At the r2SCAN meta-GGA level, the 90° Shockley partial in ZnS (F-43m) (Burgers vector 1/6⟨112⟩, line along ⟨110⟩, glide plane (111), core structure: glide set, unreconstructed, dipole array with cores 18 Å apart) (remark: not checked against measurements) shows a shortest Zn–S bond in the Zn dislocation core of 2.22 angstrom and a longest Zn–S bond length in the Zn dislocation core of 2.54 angstrom.